DFT results

With r2SCAN+rVV10, we obtain for the reaction Si-Si + H2O → Si-OH + H-Si of one molecule with one Si-Si bond in Si52N56H16 supercell representing Si-rich amorphous SiN:H with 13 at% H (at one 2.5 Å bond picked as typical, with the attacked Si bonded to 3 N and 1 Si, and the leaving Si to 3 N and 1 Si at angles of 81°, 109° and 133° to the bond, with the molecule beside it, before it reacts) (remark: the glass is a bond-switching model) an interatomic distance between the attacked and leaving silicon atoms of 2.50 Å, a distance between the attacked Si and the O of the molecule of 3.97 Å, an O(molecule)–H(transferred) distance of 0.98 Å and a Si···H distance (leaving atom to transferred atom) of 2.85 Å. With r2SCAN+rVV10, we obtain for the reaction Si-Si + HF → Si-F + H-Si of one molecule with one Si-Si bond in amorphous SiOₓ with x = 1.75 (modelled as Si40O70) (at one 2.29 Å bond picked for a low transition state, with the attacked Si bonded to 3 O and 1 Si, and the leaving Si to 3 O and 1 Si at angles of 100°, 109° and 120° to the bond, with the molecule beside it, before it reacts) (remark: the glass is a bond-switching model) an interatomic distance between the attacked and leaving silicon atoms of 2.29 Å, a distance between the attacked Si and the F of the molecule of 2.53 Å, a F(molecule)–H(transferred) distance of 0.96 Å and a Si···H distance (leaving atom to transferred atom) of 2.44 Å. Calculations on the reaction Si-Si + H2O → Si-OH + H-Si of one molecule with one Si-Si bond in a-SiC:H with 42 at.% H (modeled as Si40C44H60) (at one 2.4 Å bond picked for a low transition state, with the attacked Si bonded to 3 C and 1 Si, and the leaving Si to 3 C and 1 Si at angles of 96°, 101° and 118° to the bond, with the molecule beside it, before it reacts) with r2SCAN+rVV10 (remark: the glass is a bond-switching model) yield an interatomic distance between the attacked and leaving silicon atoms of 2.40 Å, a distance between the attacked Si and the O of the molecule of 4.24 Å, an O(molecule)–H(transferred) distance of 0.97 Å and a Si···H distance (leaving atom to transferred atom) of 4.60 Å. Calculations on the reaction Si-Si + H2 → Si-H + H-Si of one molecule with one Si-Si bond in hydrogenated amorphous silicon (a-Si:H) containing 10% hydrogen (H12Si108 supercell) (at one 2.43 Å bond picked for a low product, with the attacked Si bonded to 4 Si, and the leaving Si to 4 Si at angles of 62°, 91° and 119° to the bond, with the molecule beside it, before it reacts) with r2SCAN+rVV10 (remark: a learned potential made the glass) yield an interatomic distance between the attacked and leaving silicon atoms of 2.38 Å, a Si–H distance (attacked atom to the molecule's attacking atom) of 3.12 Å, an attacking hydrogen–transferred hydrogen separation of 0.76 Å and a Si···H distance (leaving atom to transferred atom) of 3.80 Å.